GaKSi in P6₃/mmc
functional: rSCAN
formation energy: -0.2 eV per atom

ordered Mg₀.₂Cd₀.₄Zn₀.₄O in Imm2
functional: r2SCAN
remark: without LO-TO splitting
highest optical phonon frequency at Γ: 584 1/cm

ordered HgS₀.₇₅Te₀.₂₅ in P4̄m2
functional: PBEsol+D3
volume per atom: 27 Å³ per atom

TiMg2 in P6/mmm
functional: optB86b-vdW+SOC
calculated energy gap: 0.0 eV